First-principles data

| compound | space group | system | method | remark | result |
|---|---|---|---|---|---|
| WMo3Se3S3Te2 | Pm | +1.5% biaxial strain in the (001) plane | MACE-MPA-0+D3(BJ) (machine-learned potential) | - | total energy per atom referenced to zero strain 5.566 meV per atom; average in-plane stress (tensile positive) 2.805 GPa |
| Cd2SeTe | Cm | +2% biaxial strain in the (001) plane | bond-order (force field) | - | total energy per atom referenced to zero strain 5.958 meV per atom; average in-plane stress (tensile positive) 1.532 GPa |
| rock-salt ZnO | Fm-3m | +1% biaxial strain in the (001) plane, other dimensions held | HSE06 hybrid DFT | doubtful: it includes the strain energy of another functional's geometry | total energy per atom referenced to zero strain 2.468 meV per atom |
| orthorhombic iron nickel oxide (Fe3Ni3O8) | Imm2 | +1.6% uniaxial strain along [001] | MACE-MPA-0 (machine-learned potential) | - | total energy per atom referenced to zero strain 1.155 meV per atom; σ (uniaxial, tension positive) 2.161 GPa |